According to r²SCAN, hexagonal zinc oxide [P6<sub>3</sub>mc, hexagonal] (wurtzite structure, in tension along [2-1-13], other stresses relaxed) has a lateral strain ε<sub>lat</sub> normal to the plane containing the load axis and [01-10] at 15% longitudinal tensile strain of -8.5 %, a lateral strain ε<sub>lat</sub> normal to the plane containing the load axis and [01-10] at 17.5% longitudinal tensile strain of -10.5 %, a lateral strain ε<sub>lat</sub> normal to the plane containing the load axis and [01-10] at 19% longitudinal tensile strain of -12.7 %, a lateral strain ε<sub>lat</sub> normal to the plane containing the load axis and [01-10] at 19.6% longitudinal tensile strain of -13.6 %, a lateral strain ε<sub>lat</sub> normal to the plane containing the load axis and [01-10] at 20% longitudinal tensile strain of -14.2 % and a lateral strain ε<sub>lat</sub> normal to the plane containing the load axis and [01-10] at 20.3% longitudinal tensile strain of -14.8 %.
According to r²SCAN+rVV10, tetragonal tin monoxide [P4/nmm, tetragonal] (litharge structure, in tension along [001], other stresses relaxed) has a lateral strain ε<sub>lat</sub> normal to the plane containing the load axis and [100] at 13.8% longitudinal tensile strain of -0.7 %, a lateral strain ε<sub>lat</sub> normal to the plane containing the load axis and [100] at 15% longitudinal tensile strain of -0.7 %, a lateral strain ε<sub>lat</sub> normal to the plane containing the load axis and [100] at 17.5% longitudinal tensile strain of -0.8 % and a lateral strain ε<sub>lat</sub> normal to the plane containing the load axis and [100] at 20% longitudinal tensile strain of -0.9 %.
At the r²SCAN level, a periodically ordered alloy containing 1 Ge_Ga per 8 Ga lattice sites in gallium nitride [P6<sub>3</sub>mc, hexagonal] (wurtzite structure, neutral Ga7GeN8 cell of symmetry P3m1, in tension along [0001], other stresses relaxed) (remark: run without spin, though a magnetic state lies lower at the highest stress) shows a transverse strain ε_[2-1-10] under an applied tensile strain of 1% of -0.2 %, a transverse strain ε_[2-1-10] under an applied tensile strain of 2.5% of -0.6 %, a transverse strain ε_[2-1-10] under an applied tensile strain of 5% of -1.1 %, a transverse strain ε_[2-1-10] under an applied tensile strain of 7.5% of -1.5 %, a transverse strain ε_[2-1-10] under an applied tensile strain of 10% of -1.8 % and a transverse strain ε_[2-1-10] under an applied tensile strain of 11.2% of -1.9 %.
At the r²SCAN level, cubic boron arsenide [F-43m, cubic] (under a constant hydrostatic pressure of 4 GPa, in tension along [111], other stresses relaxed, stress and strain counted from the hydrostatic state) shows a transverse strain ε_[1-10] under an applied tensile strain of 15% of -0.8 %, a transverse strain ε_[1-10] under an applied tensile strain of 17.5% of -0.9 % and a transverse strain ε_[1-10] under an applied tensile strain of 20% of -0.9 %.
According to r²SCAN, hexagonal silicon carbide [P6<sub>3</sub>mc, hexagonal] (6H polytype, in tension along [0001], other stresses relaxed) has a transverse strain ε_[2-1-10] under an applied tensile strain of 1% of -0.1 %, a transverse strain ε_[2-1-10] under an applied tensile strain of 2.5% of -0.2 %, a transverse strain ε_[2-1-10] under an applied tensile strain of 5% of -0.3 %, a transverse strain ε_[2-1-10] under an applied tensile strain of 7.5% of -0.4 %, a transverse strain ε_[2-1-10] under an applied tensile strain of 10% of -0.4 % and a transverse strain ε_[2-1-10] under an applied tensile strain of 12.5% of -0.4 %.
At the r²SCAN level, monoclinic zirconia [P2<sub>1</sub>/c, monoclinic] (baddeleyite structure, axes a < b < c, β = 99°, in tension along [001], other stresses relaxed) shows a transverse strain ε_[010] under an applied tensile strain of 1% of -0.4 %, a transverse strain ε_[010] under an applied tensile strain of 2.5% of -1.1 %, a transverse strain ε_[010] under an applied tensile strain of 3.8% of -1.5 %, a transverse strain ε_[010] under an applied tensile strain of 5% of -1.8 %, a transverse strain ε_[010] under an applied tensile strain of 6.2% of -2.2 % and a transverse strain ε_[010] under an applied tensile strain of 7.5% of -2.6 %.
According to r²SCAN, a periodically ordered alloy containing 1 B_Ga per 8 Ga lattice sites in gallium arsenide [F-43m, cubic] (neutral Ga7BAs8 cell of symmetry F-43m, in tension along [111], other stresses relaxed) (remark: the structure may change to another form before the highest stress) has a transverse strain ε_[1-10] under an applied tensile strain of 10% of -1.2 %, a transverse strain ε_[1-10] under an applied tensile strain of 12.5% of -1.4 %, a transverse strain ε_[1-10] under an applied tensile strain of 13.8% of -1.4 %, a transverse strain ε_[1-10] under an applied tensile strain of 15% of -1.5 %, a transverse strain ε_[1-10] under an applied tensile strain of 17.5% of -1.5 % and a transverse strain ε_[1-10] under an applied tensile strain of 20% of -1.5 %.
At the r²SCAN level, a periodically ordered alloy containing 1 Sb_Cu per 16 Cu lattice sites in copper [Fm-3m, cubic] (neutral Cu15Sb cell of symmetry Im-3m, in tension along [110], other stresses relaxed) shows a transverse strain ε_[001] under an applied tensile strain of 1% of -0.9 %, a transverse strain ε_[001] under an applied tensile strain of 2.5% of -2.3 %, a transverse strain ε_[001] under an applied tensile strain of 5% of -4.8 %, a transverse strain ε_[001] under an applied tensile strain of 6.2% of -6.1 %, a transverse strain ε_[001] under an applied tensile strain of 7.5% of -7.4 % and a transverse strain ε_[001] under an applied tensile strain of 8.1% of -8.2 %.
According to r²SCAN, ZnSe [F-43m] (in tension along [111], other stresses relaxed) has a lateral strain ε<sub>lat</sub> normal to the plane containing the load axis and [1-10] at 1% longitudinal tensile strain of -0.2 %, a lateral strain ε<sub>lat</sub> normal to the plane containing the load axis and [1-10] at 2.5% longitudinal tensile strain of -0.6 %, a lateral strain ε<sub>lat</sub> normal to the plane containing the load axis and [1-10] at 5% longitudinal tensile strain of -1.0 %, a lateral strain ε<sub>lat</sub> normal to the plane containing the load axis and [1-10] at 7.5% longitudinal tensile strain of -1.5 %, a lateral strain ε<sub>lat</sub> normal to the plane containing the load axis and [1-10] at 10% longitudinal tensile strain of -1.8 % and a lateral strain ε<sub>lat</sub> normal to the plane containing the load axis and [1-10] at 12.5% longitudinal tensile strain of -2.0 %.
According to r²SCAN, cubic beryllium selenide [F-43m, cubic] (in tension along [100], other stresses relaxed) has a transverse strain ε_[010] under an applied tensile strain of 1% of -0.3 %, a transverse strain ε_[010] under an applied tensile strain of 2.5% of -0.7 %, a transverse strain ε_[010] under an applied tensile strain of 5% of -1.3 %, a transverse strain ε_[010] under an applied tensile strain of 7.5% of -1.8 %, a transverse strain ε_[010] under an applied tensile strain of 10% of -2.2 % and a transverse strain ε_[010] under an applied tensile strain of 12.5% of -2.6 %.
According to r²SCAN, cubic aluminum arsenide [F-43m, cubic] (in compression along [111], other stresses relaxed) has a transverse strain perpendicular to the loading direction and to [1-10] at 0.8% compressive strain of 0.2 %, a transverse strain perpendicular to the loading direction and to [1-10] at 2% compressive strain of 0.4 %, a transverse strain perpendicular to the loading direction and to [1-10] at 4% compressive strain of 0.8 %, a transverse strain perpendicular to the loading direction and to [1-10] at 6% compressive strain of 1.3 %, a transverse strain perpendicular to the loading direction and to [1-10] at 8% compressive strain of 1.8 % and a transverse strain perpendicular to the loading direction and to [1-10] at 10% compressive strain of 2.3 %.
At the r²SCAN level, V [Im-3m] (in tension along [111], other stresses relaxed) shows a transverse strain ε_[1-10] under an applied tensile strain of 22.5% of -6.9 % and a transverse strain ε_[1-10] under an applied tensile strain of 25% of -7.3 %.
According to r²SCAN, Ni2Al3 [P-3m1] (D513 structure, in tension along [10-10], other stresses relaxed) has a lateral strain ε<sub>lat</sub> normal to the plane containing the load axis and [-12-10] at 1% longitudinal tensile strain of -0.1 %, a lateral strain ε<sub>lat</sub> normal to the plane containing the load axis and [-12-10] at 2.5% longitudinal tensile strain of -0.3 %, a lateral strain ε<sub>lat</sub> normal to the plane containing the load axis and [-12-10] at 5% longitudinal tensile strain of -0.6 %, a lateral strain ε<sub>lat</sub> normal to the plane containing the load axis and [-12-10] at 7.5% longitudinal tensile strain of -0.8 %, a lateral strain ε<sub>lat</sub> normal to the plane containing the load axis and [-12-10] at 10% longitudinal tensile strain of -0.9 % and a lateral strain ε<sub>lat</sub> normal to the plane containing the load axis and [-12-10] at 12.5% longitudinal tensile strain of -1.0 %.
At the r²SCAN level, Ru [Fm-3m] (under a constant hydrostatic tension of 2 GPa, in tension along [100], other stresses relaxed, stress and strain counted from the hydrostatic state) (remark: past the first instability in r2SCAN) shows a lateral strain ε<sub>lat</sub> normal to the plane containing the load axis and [010] at 7.5% longitudinal tensile strain of -2.0 %, a lateral strain ε<sub>lat</sub> normal to the plane containing the load axis and [010] at 10% longitudinal tensile strain of -2.6 %, a lateral strain ε<sub>lat</sub> normal to the plane containing the load axis and [010] at 12.5% longitudinal tensile strain of -3.1 %, a lateral strain ε<sub>lat</sub> normal to the plane containing the load axis and [010] at 15% longitudinal tensile strain of -3.5 %, a lateral strain ε<sub>lat</sub> normal to the plane containing the load axis and [010] at 17.5% longitudinal tensile strain of -3.9 % and a lateral strain ε<sub>lat</sub> normal to the plane containing the load axis and [010] at 20% longitudinal tensile strain of -4.4 %.
At the r²SCAN level, Rh2Si [Pnma] (Co2Si-type structure, axes b < a < c, in tension along [100], other stresses relaxed) shows a transverse strain ε_[010] under an applied tensile strain of 1% of -0.3 %, a transverse strain ε_[010] under an applied tensile strain of 2.5% of -0.6 %, a transverse strain ε_[010] under an applied tensile strain of 5% of -1.3 %, a transverse strain ε_[010] under an applied tensile strain of 7.5% of -2.1 %, a transverse strain ε_[010] under an applied tensile strain of 10% of -2.9 % and a transverse strain ε_[010] under an applied tensile strain of 12.5% of -3.8 %.
At the r²SCAN level, a periodically ordered alloy containing 1 P_W per 16 W lattice sites in tungsten [Im-3m, cubic] (neutral W15P cell of symmetry Pm-3m, in tension along [100], other stresses relaxed) shows a transverse strain ε_[010] under an applied tensile strain of 13.9% of -4.4 %, a transverse strain ε_[010] under an applied tensile strain of 15% of -4.8 %, a transverse strain ε_[010] under an applied tensile strain of 16.2% of -5.4 % and a transverse strain ε_[010] under an applied tensile strain of 17.5% of -5.9 %.
At the r²SCAN level, cubic niobium nitride [Fm-3m, cubic] (in compression along [100], other stresses relaxed) (remark: in r2SCAN the structure is unstable, or nearly so, even before it's strained) shows a lateral strain in the [010] direction at 23% axial compression of 11.4 %, a lateral strain in the [010] direction at 23.5% axial compression of 12.2 %, a lateral strain in the [010] direction at 24% axial compression of 13.5 %, a lateral strain in the [010] direction at 24.9% axial compression of 15.6 %, a lateral strain in the [010] direction at 26% axial compression of 18.0 % and a lateral strain in the [010] direction at 26.5% axial compression of 20.1 %.
According to r²SCAN, RuSi [Pm-3m] (under a constant hydrostatic tension of 2 GPa, in tension along [100], other stresses relaxed, stress and strain counted from the hydrostatic state) (remark: past the first instability in r2SCAN) has a lateral strain ε<sub>lat</sub> normal to the plane containing the load axis and [010] at 8.8% longitudinal tensile strain of -1.9 %, a lateral strain ε<sub>lat</sub> normal to the plane containing the load axis and [010] at 10% longitudinal tensile strain of -2.3 %, a lateral strain ε<sub>lat</sub> normal to the plane containing the load axis and [010] at 10.9% longitudinal tensile strain of -2.6 %, a lateral strain ε<sub>lat</sub> normal to the plane containing the load axis and [010] at 12.5% longitudinal tensile strain of -3.2 % and a lateral strain ε<sub>lat</sub> normal to the plane containing the load axis and [010] at 15% longitudinal tensile strain of -4.2 %.
At the r²SCAN level, orthorhombic nickel germanide [Pnma, orthorhombic] (MnP-type structure, axes b < a < c, in tension along [100], other stresses relaxed) shows a transverse strain ε_[010] under an applied tensile strain of 26.2% of -17.3 % and a transverse strain ε_[010] under an applied tensile strain of 27.5% of -17.7 %.
According to r²SCAN, NbSi2 [P6222] (C40 structure, in tension along [10-10], other stresses relaxed) has a transverse strain ε_[-12-10] under an applied tensile strain of 1% of -0.1 %, a transverse strain ε_[-12-10] under an applied tensile strain of 2.5% of -0.4 %, a transverse strain ε_[-12-10] under an applied tensile strain of 5% of -0.7 %, a transverse strain ε_[-12-10] under an applied tensile strain of 7.5% of -1.1 %, a transverse strain ε_[-12-10] under an applied tensile strain of 10% of -1.5 % and a transverse strain ε_[-12-10] under an applied tensile strain of 12.5% of -1.9 %.
At the r²SCAN level, hexagonal cadmium selenide [P6<sub>3</sub>mc, hexagonal] (wurtzite structure, in tension along [10-10], other stresses relaxed) shows a lateral strain ε<sub>lat</sub> normal to the plane containing the load axis and [-12-10] at 22.5% longitudinal tensile strain of -5.3 %.
According to r²SCAN, MgAl2O4 [Fd-3m] (spinel structure, in tension along [110], other stresses relaxed) (remark: past the first instability in r2SCAN) has a lateral strain ε<sub>lat</sub> normal to the plane containing the load axis and [001] at 32.5% longitudinal tensile strain of 0.3 %, a lateral strain ε<sub>lat</sub> normal to the plane containing the load axis and [001] at 35% longitudinal tensile strain of 0.2 %, a lateral strain ε<sub>lat</sub> normal to the plane containing the load axis and [001] at 37.5% longitudinal tensile strain of 0.2 % and a lateral strain ε<sub>lat</sub> normal to the plane containing the load axis and [001] at 40% longitudinal tensile strain of 0.2 %.
According to GGA-PBEsol, cubic nickel [Fm-3m, cubic] (in tension along [111], other stresses relaxed) has a lateral strain ε<sub>lat</sub> normal to the plane containing the load axis and [1-10] at 1% longitudinal tensile strain of -0.2 %, a lateral strain ε<sub>lat</sub> normal to the plane containing the load axis and [1-10] at 2.5% longitudinal tensile strain of -0.5 %, a lateral strain ε<sub>lat</sub> normal to the plane containing the load axis and [1-10] at 5% longitudinal tensile strain of -1.0 %, a lateral strain ε<sub>lat</sub> normal to the plane containing the load axis and [1-10] at 7.5% longitudinal tensile strain of -1.3 %, a lateral strain ε<sub>lat</sub> normal to the plane containing the load axis and [1-10] at 10% longitudinal tensile strain of -1.7 % and a lateral strain ε<sub>lat</sub> normal to the plane containing the load axis and [1-10] at 12.5% longitudinal tensile strain of -1.9 %.
At the r²SCAN level, an ordered alloy with Pd on 1 of 16 Mo sites in Mo [Im-3m] (neutral Mo15Pd cell of symmetry Pm-3m, in tension along [100], other stresses relaxed) shows a transverse strain ε_[010] under an applied tensile strain of 1% of -0.3 %, a transverse strain ε_[010] under an applied tensile strain of 2.5% of -0.7 %, a transverse strain ε_[010] under an applied tensile strain of 5% of -1.4 %, a transverse strain ε_[010] under an applied tensile strain of 7.5% of -2.1 %, a transverse strain ε_[010] under an applied tensile strain of 10% of -2.9 % and a transverse strain ε_[010] under an applied tensile strain of 11.2% of -3.3 %.